1. TiAuZnAl [Pmmm]: HSE heat of formation -0.4 eV per atom
2. WNiSi2 [Cm]: GGA-PBEsol heat of formation -0.3 eV per atom
3. ordered Mg₀.₂₅Zn₀.₇₅Te [P-43m]: GGA-PBEsol heat of formation -0.5 eV per atom
4. Na₃BiSe₄ [I-42m]: SCAN (remark: doubtful: it includes the strain energy of another functional's geometry) heat of formation -0.7 eV per atom